Computed values

crystal & symmetry & system & functional & remark & result \\
\hline
CsSrF3 & R3c & on the lattice of CsBaF3 & DD-r2SCANH+SOC & - & theoretical energy band gap 11.26 eV \\
monoclinic Cd1 Cu2 S1 Sn1 Te3 & No. 8 & - & MACE-MPA-0 (machine-learned potential) & without LO-TO splitting & top zone-centre optical mode 265 cm⁻¹ \\